First-principles data

ordered Ge₂.₅Si₀.₅N₄ [R3̄m, rhombohedral], (0001)-plane biaxial strain: +2% by DFT-PBEsol → ε⊥ (normal to the (0001) plane) -0.564 %
ZnSiN₂ [R3m, rhombohedral], (0001)-plane biaxial strain: -1.2% by DFT-PBEsol → ε⊥ (normal to the (0001) plane) 0.627 %
Ga₅InN₆ [P3m1, trigonal], (0001)-plane biaxial strain: -0.5% by DFT-r2SCAN → ε⊥ (normal to the (0001) plane) 0.257 %
CuPt-ordered Ga₀.₅Al₀.₅As, (0001)-plane biaxial strain: +2.4% by DFT-PBE → ε⊥ (normal to the (0001) plane) -1.030 %